crystal	space group	system	functional	remark	result
amorphous Ga-Zn oxide (Ga:Zn = 2:1)	-	O atom (bonded to 2 Ga and 1 Zn at 1.82 to 2.08 Å), defect-free, quenched sample 3	LAK on r2SCAN geometries	such values missed their lab check; a learned potential made the glass	quadrupole coupling C_Q of ¹⁷O 4.33 MHz
clean Mo(110)	-	ordered monolayer of the thiol C7H8S (R-SH → RS* + ½ H2, R = benzyl), 3.58 molecules per nm², 1 per cell	BEEF-vdW on rev-vdW-DF2 geometries	this kind of calculation missed its lab check; such changes were mostly too negative	change in work function on coating -1.40 eV
ordered Hf0.5Zr0.5O2	Pc, no. 7	Ta–C complex (Ta_Hf–C_O), polar orthorhombic phase, Hf and Zr in alternate (001) planes, charge 0, spin 1/2, on the O site with 2 Hf and 1 Zr at a mean 2.11 Å, about C1 symmetry, nucleus: O with 1 Hf at 2.13 Å, 2 Zr at 2.15 to 2.28 Å and 1 Ta at 2.21 Å, 2.73 Å from the atom with the most spin	HSE06	this charge is never the stable one	net p spin on the atom (in its PAW sphere) 0.029 electrons
sixfold-coordinated site on GaF3(01-12)	-	reaction Ga* + 3 F* + 2 C2H6(g) → Ga vacancy + GaF(C2H5)2(g) + 2 HF(g) at a top Ga atom (originally bonded to 6 F), 2.01 nm² cell	r2SCAN+rVV10	this method missed its lab check on which materials etch	overall reaction energy per atom removed 6.42 eV
monoclinic HfO2	P21/c	W on Hf's site next to interstitial O, charge -1, spin 1/2, about C1 symmetry, nucleus: O with 1 W at 1.99 Å and 2 Hf at 2.07 to 2.14 Å, 1.99 Å from the atom with the most spin	HSE06	-	isotropic ¹⁷O hyperfine coupling a 0.59 MHz; axial ¹⁷O hyperfine coupling b (A∥ = a + 2b) -7.13 MHz; quadrupole coupling eQVzz/h of ¹⁷O -3.46 MHz; field-gradient asymmetry η 0.56; net spin on the atom (in its Voronoi cell) 0.047 electrons; net p spin on the atom (in its PAW sphere) 0.020 electrons
exchange reaction RuH2(O)F2(g) + SiH4(g) → RuH3(O)F(g) + SiH3F(g)	-	-	transition-state theory with Eckart tunneling on ωB97M-V//ωB97X-D3(BJ)	not checked against measurements; a species has a lower, rearranged form	log10 of the reaction probability per collision (100 °C, high-pressure limit) -9.0; log10 of the reaction probability per collision (200 °C, high-pressure limit) -8.0; log10 of the reaction probability per collision (300 °C, high-pressure limit) -7.3; log10 of the reaction probability per collision (400 °C, high-pressure limit) -6.8
hydroxylated (101) face of α-cristobalite SiO2 with 4.9 OH nm⁻² present as single silanols	-	band of the Si-O stretch of OH bonded to Si (mixed with the motion of the slab's own bonds; bend of OH bonded to Si; 7 modes per cell) at the reacting site before the step Hf-O-H* + ZrCl4 → Hf-O-ZrCl3* + HCl (earlier: HfCl4 binds at O-H and loses Cl as HCl, then H2O replaces the grafted group's Cl with OH, releasing HCl (three times)), 1.6 nm² cell	rev-vdW-DF2	-	mean length of the stretching bonds 1.634 Å
clean Ir(111)	-	band of the skeletal bend at N bonded to two C and two Ir (mixed with the antisymmetric Ir-N stretch of N bonded to two C and two Ir; skeletal bend at Ir bonded to 9 Ir and N; the 2nd highest in wavenumber of 3 such; one mode per cell) at the reacting site before the step SiMe3* → SiMe2* + Me* (earlier: SiMe3(NMe2) dissociates at its bond to NMe2), 1.0 nm² cell	rev-vdW-DF2	such values missed their lab check in r2SCAN+rVV10	harmonic wavenumber 417 cm-1
oxidation by aqueous H2O2 plus HF of the Si-Si back bond of SiH(OH)-Si on an edge of an H-capped Si10 cluster ((100) model)	-	3 further explicit waters, etchant at 1 mol/L, its parts already together, multistep oxidation	B3LYP-D4/C-PCM	this method missed its lab check	Gibbs energy rise at 25 °C (between the two points that set ωB97M-V's barrier) 71.1 kJ/mol
diamond cubic Si	Fd-3m	Se on Si's site next to Sn on Si's site, net spin 0 μB at charge +2 and 1 μB at charge +1	HSE06	such energies were too low in their lab check	vertical emission energy if radiative (electron capture at charge +2) 0.50 eV; vertical photoionization energy (electron release from charge +1) 0.57 eV; vertical emission energy if radiative (hole capture at charge +1) 0.57 eV; vertical photoionization energy (hole release from charge +2) 0.63 eV
wz-GaN:Be,Hf with 8.33% Be and 8.33% Hf as percentages of all cation sites	-	stress-free, one quasi-random Ga40Be4Hf4N48 cell	HSE06	not checked against measurements	electromechanical coupling kt² 2.6 %
non-crystalline TiSi2O6	-	reaction Si-O + NH3 → Si-NH2 + H-O of one molecule with one Si-O bond, at one 1.64 Å bond picked for a low transition state, with the attacked Si bonded to 4 O, and the leaving O to 1 Si and 1 Ti at an angle of 140° to the bond	PBE0-D3(BJ) on r2SCAN+rVV10 geometries	a learned potential made the glass	theoretical gap of the cell at Γ (before the molecule comes) 5.93 eV; theoretical gap of the cell at Γ (with the molecule beside it, before it reacts) 5.80 eV; theoretical gap of the cell at Γ (at the transition state) 5.90 eV; theoretical gap of the cell at Γ (in the product) 6.09 eV
clean Pd(111)	-	surface Pd atom (bonded to 9 Pd, and to C of the adsorbate; 0.1 Å above the adsorbate-free surface's top heavy atom; one of 4 alike) beside the adsorbed product of the step CoCp(CO)2 → Co(C5H5)(CO)* + CO*, coverage 0.95 per nm²	RPBE ΔSCF on r2SCAN+rVV10 geometries	its lab check passed, but had no case like this; may be in another magnetic state; the product may have lower forms	core-level Pd 3d5/2 binding energy (from the Fermi level, calibrated to one measured line) 335.49 eV; core-level Pd 3d5/2 binding-energy shift (relative to the substrate's own line) 0.40 eV
dissociation of adsorbed AlH2(CH3) into AlH(CH3)* and H* on Al-terminated NiAl(100)	-	-	r2SCAN+rVV10//rev-vdW-DF2	the same calculation in rev-vdW-DF2 missed its lab check	activation barrier from the adsorbed reactant 0.47 eV; energy of the transition state relative to the gas-phase reactant -2.59 eV
clean wurtzite ZnO(10-10) surface	-	ligand transfer O* + WOF4 → O-WOF3* + F*, which hands F to a top Zn atom (originally bonded to 3 O), 1.34 nm² cell	r2SCAN+rVV10	-	zero-point correction to the activation barrier (from the adsorbed state) -0.02 eV; zero-point correction to the transition-state energy (relative to the separated reactants) 0.00 eV; zero-point correction to the adsorption energy before reaction 0.02 eV; zero-point correction to the reaction energy (from the separated reactants to the product) -0.01 eV
wurtzite aluminum nitride	-	Zn–Li complex (Zn_Al–Li_Al), charge -1, spin 1, about Cs symmetry, nucleus: N with 3 Al at 1.83 to 1.85 Å and 1 Li at 1.93 Å, 3.41 Å from the atom with the most spin, mean of 2 alike	PBEsol on HSE06 geometries	-	isotropic ¹⁴N hyperfine coupling a 1.81 MHz; axial ¹⁴N hyperfine coupling b (A∥ = a + 2b) 1.83 MHz; quadrupole coupling eQVzz/h of ¹⁴N -0.46 MHz; net spin on the atom (in its Voronoi cell) 0.094 electrons
tetragonal hafnium orthosilicate	I41/amd, no. 141	Ni incorporated on the Hf sublattice, net spin 3 μB at charge +1 and 2 μB at charge 0	HISS	such values missed their lab check	emission width at 0 K (electron capture at charge +1) 0.58 eV
the product complex of the gas-phase protolysis ScCp2Cl + HI → ScCpClI + CpH	-	singlet	ωB97M-V//ωB97X-D3(BJ)	not checked against measurements	enthalpy at 298 K relative to the separated reactants -62.7 kJ/mol
amorphous In-Ga-Zn-O (In:Ga:Zn = 3:2:1)	-	O atom (bonded to 2 In and 1 Ga; 3.96 Å from the defect) at an O vacancy holding one H (charge -1; as H on metal; the missing O was bonded to 1 In, 2 Ga and 1 Zn; nearest metals Ga at 1.8 Å, In at 1.9 Å, Ga at 2.3 Å, Zn at 2.3 Å and Ga at 3.5 Å)	r²SCAN	such values missed their lab check; a learned potential made the glass; metals trap two of the electrons, and in HSE06 such forms are almost never as stable as charge +1	quadrupole coupling C_Q of ¹⁷O 1.94 MHz; field-gradient asymmetry η 0.37
an O dangling bond (backed by one Si) with added F near the interface of SiO2 on Si0.75Ge0.25(001) strained to Si	-	5.4 Å into the amorphous SiO2 from interface 1	HSE06	one site in one model; has a partly filled orbital; the site was built around H, so may be tight; a lower structure may be missing; not checked against measurements	binding energy (positive if bound) relative to a free F atom (charge 0 before and after) 1.95 eV
clean Pt(111)	-	C atom (bonded to 3 H and N; one of 8 alike) of intact adsorbed Hf(NMe2)4, coverage 0.94 per nm²	RPBE ΔSCF on r2SCAN+rVV10 geometries	not checked against measurements	core-level C 1s binding-energy shift (relative to C bonded to 3 H and N in gaseous Hf(NMe2)4, a mean over 8 such atoms, after adding the adsorbate-free surface's work function) -0.71 eV
O vacancy with added 2 H near the interface of SiO2 on Si(001) (model 2)	-	0.8 Å into the Si from interface 1	HSE06	one site in one model; not checked against measurements	passivation reaction energy (negative if exothermic) exchanging atoms with H2 molecules (Fermi level at mid-gap of Si) 0.01 eV
amorphous In-Ga-Zn-O (In:Ga:Zn = 2:1:3)	-	O atom (bonded to 2 In and 2 Zn; 3.49 Å from the defect) at an O vacancy (charge 0; the missing O was bonded to 2 In, 1 Ga and 1 Zn; nearest metals In at 2.3 Å, In at 2.4 Å, Zn at 2.5 Å, Ga at 3.0 Å and Zn at 3.2 Å)	LAK on r2SCAN geometries	such values missed their lab check; a learned potential made the glass	quadrupole coupling C_Q of ¹⁷O -2.49 MHz
monoclinic zirconium dioxide	-	F–Ca complex (F_O–Ca_Zr), charge -1, on the O site with 3 Zr at 2.05 to 2.16 Å	r²SCAN	such values missed their lab check	initial-state O 1s binding-energy shift from the perfect crystal (one atom 2.2 Å from the defect's centre) -0.42 eV; initial-state O 1s binding-energy shift from the perfect crystal (one atom 2.4 Å from the defect's centre, the lower in value of 2 sorts there) -0.65 eV; initial-state O 1s binding-energy shift from the perfect crystal (one atom 2.4 Å from the defect's centre, the higher in value of 2 sorts there) -0.57 eV; initial-state O 1s binding-energy shift from the perfect crystal (one atom 2.7 Å from the defect's centre) -0.62 eV; initial-state O 1s binding-energy shift from the perfect crystal (one atom 2.9 Å from the defect's centre) -0.55 eV; initial-state O 1s binding-energy shift from the perfect crystal (one atom 3.1 Å from the defect's centre) -0.08 eV
wurtzite GaN	P63mc	Sn on Ga's site next to interstitial F, charge 0, Cs symmetry, local vibrational mode: the 2nd highest of 6, mostly of atoms other than the defect's F	PBEsol at r2SCAN's lattice	-	harmonic wavenumber 772 cm-1
diamond-cubic Ge	Fd-3m	Ir on Ge's site, charge -1, no free-carrier scattering, 1e20 defects/cm³	HSE06 (partly with r2SCAN force constants) + T-matrix and Boltzmann transport	the same calculation in r2SCAN missed its lab check on dopants that give free carriers; rough, as its electronic state depends on the k-points; rough, as an atom is too loosely held to be harmonic; the force constants are rough	mean phonon-defect scattering rate from the force-constant change alone (0.5 THz) 26 ns⁻¹; mean phonon-defect scattering rate from the force-constant change alone (1 THz) 60 ns⁻¹; mean phonon-defect scattering rate from the force-constant change alone (1.5 THz) 24 ns⁻¹; mean phonon-defect scattering rate from the force-constant change alone (2 THz) 41 ns⁻¹; mean phonon-defect scattering rate from the force-constant change alone (3 THz) 62 ns⁻¹; mean phonon-defect scattering rate from the force-constant change alone (4 THz) 17 ns⁻¹
*HCOOH → *HCOO + *H on CO*-precovered Ru(0001), 5.9 CO* nm⁻²	-	1.02 nm² cell	harmonic transition-state theory on RPBE//rev-vdW-DF2	the reactant is unbound in this method, so this means little	log10 of the forward rate constant in s⁻¹ (200 °C) 13.0; log10 of the forward rate constant in s⁻¹ (300 °C) 13.1; log10 of the forward rate constant in s⁻¹ (400 °C) 13.1
cation–anion codoped Pca2₁ Hf0.5Zr0.5O2 (Al on 6.25% of cation sites, F on 3.12% of anion sites)	-	stress-free, one quasi-random Hf15Zr15Al2O62F2 cell	LDA	not checked against measurements	Hill bulk modulus 217 GPa; Hill shear modulus 106 GPa
cubic aluminum	Fm-3m, no. 225	substitutional Nb on the Al site at the 1/2⟨110⟩ 60° dislocation, Burgers vector 1/2⟨110⟩, line along ⟨110⟩, glide plane (111), one defect per 8.5 Å of line	RPBE on PBEsol geometries	the same calculation in r2SCAN missed its lab check; only the best place tried, as it's hardly bound or is repelled	binding energy to the dislocation (positive if they attract) -0.02 eV
cubic tantalum monocarbide	Fm-3m, no. 225	free-standing [110] nanowire (d = 1.04 nm), 24 atoms per repeat, as Ta12C12	RPBE on rescaled r2SCAN geometries	this method missed its lab check on elements' work functions	work function 4.45 eV
solid Y(C13H28N3)3 (C13H28N3 has SMILES CC(C)N=C([N-]C(C)C)N(C(C)C)C(C)C)	-	molecular crystal, space group P21/c, 4 formula units per primitive cell, hypothetical packing copied from the Ce analogue	rev-vdW-DF2	-	mean Y-N bond length 2.386 Å; shortest intermolecular H-H contact 2.09 Å; shortest intermolecular C-H contact 2.77 Å; shortest intermolecular C-C contact 3.45 Å
intermediate formed when RhCl(CO)2 undergoes gas-phase ligand exchange with BBr3 to yield RhBr(CO)2 and BBr2Cl	-	singlet, with both the old and the new bonds	PW6B95-D3(BJ)//ωB97X-D3(BJ)	not checked against measurements	enthalpy at 298 K relative to the separated reactants -116.5 kJ/mol